Calculated properties

- gaseous Mo(CO)5(OH2), name: aquapentacarbonylmolybdenum: binary-encounter-Bethe (BEB) theory on G0W0 levels//ωB97X-D3(BJ) (remark: not checked against measurements) total electron-impact ionization cross section at the peak 24.4 Å², electron energy at the ionization cross section maximum 85 eV
- gaseous Ga(NMe2), name: (dimethylamido)gallium: binary-encounter-Bethe (BEB) theory on G0W0 levels//ωB97X-D3(BJ) (remark: this method missed its lab check) total electron-impact ionization cross section at the peak 12.2 Å²
- gaseous Mn(MeCp)(CO), name: carbonyl(methylcyclopentadienyl)manganese: binary-encounter-Bethe (BEB) theory on G0W0 levels//ωB97X-D3(BJ) (remark: not checked against measurements) total electron-impact ionization cross section at the peak 22.0 Å², electron energy at the ionization cross section maximum 78 eV
- gaseous Pt(CO)3(PMe3), name: tricarbonyl(trimethylphosphine)platinum: binary-encounter-Bethe (BEB) theory on G0W0 levels//ωB97X-D3(BJ) (remark: not checked against measurements) total electron-impact ionization cross section at the peak 29.4 Å², electron energy at the ionization cross section maximum 77 eV
- gaseous WO2H(OiPr), name: hydrido(isopropoxo)dioxotungsten: binary-encounter-Bethe (BEB) theory on G0W0 levels//ωB97X-D3(BJ) (remark: not checked against measurements) total electron-impact ionization cross section at the peak 17.7 Å², electron energy at the ionization cross section maximum 84 eV
- gaseous PHCl2, name: dichlorophosphine: binary-encounter-Bethe (BEB) theory on Hartree-Fock orbitals with an ωB97M-V threshold (remark: this method missed its lab check) total electron-impact ionization cross section at the peak 9.75 Å²
- gaseous SiCl2(CO), name: carbonyldichlorosilicon: binary-encounter-Bethe (BEB) theory on G0W0 levels//ωB97X-D3(BJ) (remark: this method missed its lab check) total electron-impact ionization cross section at the peak 13.1 Å²
- gaseous ZnCl(acac), name: (acetylacetonato)chlorozinc: binary-encounter-Bethe (BEB) theory on Hartree-Fock orbitals with an ωB97M-V threshold (remark: this method missed its lab check) total electron-impact ionization cross section at the peak 18.4 Å²
- gaseous Sr(C5Me5)2, name: bis(pentamethylcyclopentadienyl)strontium: binary-encounter-Bethe (BEB) theory on G0W0 levels//ωB97X-D3(BJ) (remark: this method missed its lab check) total electron-impact ionization cross section at the peak 59.9 Å²
- gaseous ScMe2, name: dimethylscandium: binary-encounter-Bethe (BEB) theory on G0W0 levels//ωB97X-D3(BJ) (remark: not checked against measurements) total electron-impact ionization cross section at the peak 12.2 Å², electron energy at the ionization cross section maximum 64 eV
- gaseous TaCl(OEt), name: chloro(ethoxo)tantalum: binary-encounter-Bethe (BEB) theory on G0W0 levels//ωB97X-D3(BJ) (remark: not checked against measurements; a ground state's spin is unsure; spin-contaminated) total electron-impact ionization cross section at the peak 16.9 Å², electron energy at the ionization cross section maximum 68 eV
- gaseous CHCl2I, name: dichloroiodomethane: binary-encounter-Bethe (BEB) theory on Hartree-Fock orbitals with an ωB97M-V threshold (remark: this method missed its lab check) total electron-impact ionization cross section at the peak 13.1 Å²
- gaseous ScH(NHMe)2, name: hydridobis(methylamido)scandium: binary-encounter-Bethe (BEB) theory on G0W0 levels//ωB97X-D3(BJ) (remark: not checked against measurements) total electron-impact ionization cross section at the peak 16.4 Å², electron energy at the ionization cross section maximum 72 eV
- gaseous Ir(NH3), name: ammineiridium: binary-encounter-Bethe (BEB) theory on G0W0 levels//ωB97X-D3(BJ) (remark: not checked against measurements) total electron-impact ionization cross section at the peak 14.4 Å², electron energy at the ionization cross section maximum 59 eV
- gaseous Sn(NEtMe), name: (ethylmethylamido)tin: binary-encounter-Bethe (BEB) theory on Hartree-Fock orbitals with an ωB97M-V threshold (remark: this method missed its lab check) total electron-impact ionization cross section at the peak 15.1 Å²
- gaseous PtCl(CO), name: carbonylchloroplatinum: binary-encounter-Bethe (BEB) theory on G0W0 levels//ωB97X-D3(BJ) (remark: not checked against measurements) total electron-impact ionization cross section at the peak 12.9 Å², electron energy at the ionization cross section maximum 76 eV